Calculated properties

crystal; symmetry; case; theory; remark; result
F⁻ attack on a Zr(OH)3-OZr(OH)3 cluster representing ZrO2 with Zr–O bond rupture in aqueous medium; -; 3 additional explicit water molecules, 1 M etchant, pathway in which the metal first binds the incoming group; LC-ωPBE-D3(BJ)/SMD//B3LYP-D4; "this method missed its lab check; the change with temperature is unreliable; the metal has fewer neighbors than in many solids, so may react far more easily than its film; the metal may hold too few waters; ωB97M-V's barriers on metals are below measured ones; forms with a further bridge, which can be much lower, were left out"; log10 of the Eyring rate per bond in s⁻¹ (80 °C, 1 mol/L of etchant) 5.2
gaseous TaF4(NHtBu); -; name: (tert-butylamido)tetrafluorotantalum; ωB97M-V//ωB97X-D3(BJ); -; "N 2p share of the orbital emptied by vertical ionization 64 %; C 2p share of the orbital emptied by vertical ionization 16 %; Ta 5d share of the orbital emptied by vertical ionization 9 %; F 2p share of the orbital emptied by vertical ionization 5 %; root-mean-square radius of the orbital emptied by vertical ionization 1.6 Å"
amorphous InGaZnO4 of low density (5.24 g/cm³); -; "H atom (neighbours Ga at 1.65 Å (which has 4 O), Zn at 1.75 Å (3 O); nearest O at 2.80 and 2.82 Å) at an O vacancy holding one H (charge 0; as H on metal; the missing O was bonded to 1 In, 1 Ga and 1 Zn; nearest metals Ga at 1.7 Å, Zn at 1.9 Å, Zn at 2.9 Å, In at 3.1 Å and In at 3.6 Å)"; HSE06 on r2SCAN geometries; "not checked against measurements; a learned potential made the glass; it may ionize in a larger cell"; "isotropic ¹H hyperfine coupling 6.9 MHz; principal ¹H hyperfine value (smallest in size) 6.0 MHz; principal ¹H hyperfine value (middle in size) 6.5 MHz; principal ¹H hyperfine value (largest in size) 8.3 MHz"
CF2 adsorbed on bare monoclinic HfO2(-111); -; coverage 0.76 per nm², reacted: split into CF (on Hf and O) and F (on Hf), 1 C-F bond opened; ωB97M-V//r2SCAN+rVV10; "not checked against measurements; other products may be lower"; reactive adsorption energy from the gas (negative if exothermic) -3.25 eV
AlN; -; nickel in an interstitial position, charge state +2, 2 unpaired electrons, free-carrier scattering neglected, directionally averaged; HSE06 (partly with r2SCAN force constants) + T-matrix and Boltzmann transport; "the same calculation in r2SCAN missed its lab check on dopants that give free carriers; the defect's scattering is probably a little low; leaves out scattering by the defect's spin or reorientation"; "lattice thermal conductivity at 300 K (1e17 defects/cm³) 339 W/(m K); lattice thermal conductivity at 300 K (1e18 defects/cm³) 333 W/(m K); lattice thermal conductivity at 300 K (1e19 defects/cm³) 287 W/(m K); lattice thermal conductivity at 300 K (1e20 defects/cm³) 154 W/(m K); lattice thermal conductivity at 300 K (1e21 defects/cm³) 52.0 W/(m K)"
ion-pair dissociation of gaseous Zr(SH) into Zr⁺ and SH⁻ by electron impact; -; -; ωB97M-V//ωB97X-D3(BJ); "not checked against measurements; a ground state's spin is unsure; an atom's spin-orbit lowering may be too small; the neutral has a lower form"; thermochemical threshold energy at 0 K 7.71 eV
wet-etch step in which NH3 in water breaks the Hf-O bond of the HfO2 cluster model Hf(OH)3-OHf(OH)3; -; 3 additional explicit water molecules, 1 M etchant, pathway in which the metal first binds the incoming group; ωB97M-V/SMD//B3LYP-D4; "this method missed its lab check; the metal has fewer neighbors than in many solids, so may react far more easily than its film; the metal may hold too few waters; ωB97M-V's barriers on metals are below measured ones; forms with a further bridge, which can be much lower, were left out"; "Gibbs energy barrier at 25 °C (largest rise from the reactants or any minimum reached first) 68.0 kJ/mol; log10 of the Eyring rate per bond in s⁻¹ (25 °C, 1 mol/L of etchant) 0.9"
GaAs (F-43m) with Mg on 6.25% of the Ga sites (1.4×10²¹ cm⁻³); -; periodic array of neutral dopants, at the undoped r2SCAN lattice, no spin-orbit coupling; r²SCAN; not checked against measurements; dopant scattering potential for holes (rms matrix element times cell volume, between states 0.78 Å⁻¹ apart and 0.29 eV from the band edge) 50 eV Å³
F on O's site in amorphous In-Zn oxide (In:Zn = 1:1); -; at an O site originally bonded to Zn at 1.87 Å, Zn at 1.95 Å, In at 2.03 Å; HSE06 (relaxed in HSE06); "a learned potential made the glass; not checked against measurements; one site in one model"; transition level below conduction band (+1/-1) -0.42 eV
amorphous In-Ga-Zn oxide (In:Ga:Zn = 1:3:6); -; O atom (bonded to 1 In, 1 Ga and 1 Zn at 1.83 to 2.13 Å), defect-free, quenched sample 1; r²SCAN; "such values missed their lab check; a learned potential made the glass"; "quadrupole coupling C_Q of ¹⁷O 5.91 MHz; field-gradient asymmetry η 0.88"
Ge(111), with one H on each top Ge atom; -; reaction Ge-H* + MoO2Cl2 → Ge-MoO2Cl* + HCl (ligand exchange on a hydrogen-ended surface), 1.25 nm² cell; transition-state theory on rev-vdW-DF2//r2SCAN+rVV10; not checked against measurements; "log10 of the rate constant of crossing the barrier in s⁻¹ (from the adsorbed state, 300 °C) 3.2; log10 of the rate constant of crossing the barrier in s⁻¹ (from the adsorbed state, 400 °C) 4.6"
Ge_2O≡Ge dangling bond near the Ge(001)/Al2O3 interface; -; 0.3 Å into the Ge from interface 2, the lower (001) face of Ge against Al2O3, total charge +1, reaction: Ge-H + H on an anion → bare Ge + H2; HISS + transition-state theory with a kT/h prefactor; "one path at one site in one model; the atom ends bonded to another, not bare; not checked against measurements"; "log10 of the zero-point-corrected reverse rate per second (at 125 °C) 10.9; log10 of the zero-point-corrected reverse rate per second (at 400 °C) 12.0"
otherwise H-covered Si0.5Ge0.5(001)-2×1, strained to the lattice of Si (−2.0%); -; reaction SiHCl3(g) → SiHCl2* + Cl* (dissociative adsorption) at the two atoms of one dimer (bare Si and bare Si), 2.36 nm² cell; transition-state theory on RPBE//r2SCAN+rVV10; "r2SCAN+rVV10 missed its lab check on barriers; one random arrangement of the alloy"; "log10 of the rate of crossing the barrier in s⁻¹ (from the gas at 1 Torr, per free site, 400 °C) -3.1; log10 of the rate of crossing the barrier in s⁻¹ (from the gas at 1 Torr, per free site, 600 °C) -2.1; log10 of the rate of crossing the barrier in s⁻¹ (from the gas at 1 Torr, per free site, 800 °C) -1.4; log10 of the rate of crossing the barrier in s⁻¹ (from the gas at 1 Torr, per free site, 1000 °C) -0.9"
4H-SiC; P63mc; B on C's site next to interstitial C, 4H polytype, charge 0, spin 1/2, on the quasi-cubic site of C, about Cs symmetry, nucleus: Si with 4 C at 1.91 to 1.94 Å, 2.49 Å from the atom with the most spin; HSE; "this charge is never the stable one; the isotropic part lacks core polarization"; "principal ²⁹Si hyperfine value (smallest in size) 4.37 MHz; principal ²⁹Si hyperfine value (middle in size) 12.8 MHz; principal ²⁹Si hyperfine value (largest in size) 12.9 MHz"
one Ni atom on free-standing monolayer 1H-MoS2 with two neighbouring S vacancies in the upper face; -; where it lands from below; r2SCAN+rVV10; -; "Bader charge of Ni 0.43 e; Hirshfeld moment of Ni 0.00 μB; net spin moment 0 μB; shortest Ni-S distance 2.10 Å; shortest Ni-Mo distance 2.52 Å"
Si-Si bond cleavage in Si(OH)3-SiH3 (a cluster model of silicon) by HF2⁻ in aqueous solution; -; microsolvated by 2 extra waters, 1 mol/L etchant, associative route; ωB97M-V/C-PCM//B3LYP-D4; this method missed its lab check; "Gibbs energy barrier at 25 °C (largest rise from the reactants or any minimum reached first) 43.8 kJ/mol; log10 of the Eyring rate per bond in s⁻¹ (25 °C, 1 mol/L of etchant) 5.1"
F⁺ fragment ion production via e⁻ + SF5 → SF4 + F⁺ + 2e⁻ in the gas phase; -; -; CCSD(T)//ωB97X-D3(BJ); not checked against measurements; thermochemical threshold energy at 0 K 18.93 eV
dissociation of adsorbed SiH2Cl into adsorbed SiHCl and H on Rh(211); -; -; optB88-vdW//rev-vdW-DF2; "the same calculation in rev-vdW-DF2 missed its lab check; a bond is so stretched that an adsorbate may be little more than its pieces"; activation barrier from the adsorbed reactant 0.00 eV
amorphous Si2N2O with 1.7 NH2, 3.4 OH and 3.4 NH per nm²; -; "band of the O-H stretch of OH bonded to Si (the higher in wavenumber of 2 such; one mode per cell), 1.2 nm² cell"; rev-vdW-DF2; one small patch, and a learned potential made the glass; mean length of the stretching bonds 0.974 Å
ion-pair dissociation of gaseous Si(NCO) into Si⁺ and NCO⁻ by electron impact; -; -; CCSD(T)//ωB97X-D3(BJ); not checked against measurements; thermochemical threshold energy at 0 K 9.16 eV
third transition state in the aqueous cleavage of the Si-Si bond of Si(GeH3)2(OH)-SiH3 (a cluster model of SiGe) by OH⁻; -; "3 further explicit waters, etchant at 1 mol/L, associative path; at this point: H transfer"; B3LYP-D4/C-PCM; -; "Si-Si distance (bond to the leaving group) 3.987 Å; magnitude of the imaginary frequency 1030 cm-1"
a-In–Ga–Zn–O with cation ratio In:Ga:Zn = 2:1:1; -; "O atom (of a hydroxyl; neighbours Ga at 1.87 Å (which has 4 O), Ga at 1.94 Å (6 O); H at 1.007 Å; 1.01 Å from the defect) at interstitial H (charge +1; as a hydroxyl; nearest metals Ga at 2.3 Å, In at 2.4 Å, Ga at 2.5 Å, Ga at 2.8 Å and In at 3.0 Å)"; r²SCAN; "not checked against measurements; a learned potential made the glass; without the cell's charged background, about 0.2 eV higher per unit of positive charge; with the core hole its sign may differ"; "initial-state O 1s binding-energy shift (relative to its element's mean in the defect-free film) 0.71 eV; initial-state O 1s binding-energy shift (relative to the same atom without the defect) 1.16 eV"
gaseous ZrF3(py); -; name: trifluoro(pyridine)zirconium; ωB97M-V//ωB97X-D3(BJ); not checked against measurements; adiabatic ionization energy 5.52 eV
gas-phase dissociative attachment (e + SiH(SH) → SH⁻ + SiH); -; -; ωB97M-V//ωB97X-D3(BJ); not checked against measurements; thermochemical threshold energy at 0 K 1.60 eV